Calculated properties

compound & space group & functional & result \\
\hline
In3NP2 & P3m1 & DFT (r2SCAN) & cell volume per atom 22.2 Å³ per atom \\
PbTiBr6 & R3 & PBE+D3(BJ) & formation energy -1.28 eV/atom \\
zinc-blende ZrC & - & GW (G0W0 from PBE) & calculated direct band gap 0.510 eV \\
hexagonal PdNiP & P$\bar{6}$2m & DFT (PBE) & cell volume per atom 12.9 Å³ per atom \\